First-principles data

At the DFT (r2SCAN) level, As2ScY (R-3m, rhombohedral) shows an elastic constant C11 of 160 GPa, an elastic constant C12 of 43.6 GPa, an elastic constant C13 of 54.9 GPa, an elastic constant C33 of 148 GPa, an elastic constant C44 of 69.5 GPa and an elastic constant C14 of 16.4 GPa.

According to DFT (r2SCAN), Na4ZnP6O18·6H2O (P-1, triclinic) has an elastic constant C11 of 58.9 GPa, an elastic constant C12 of 18.8 GPa, an elastic constant C13 of 18.0 GPa, an elastic constant C22 of 66.8 GPa, an elastic constant C23 of 21.1 GPa and an elastic constant C33 of 56.2 GPa.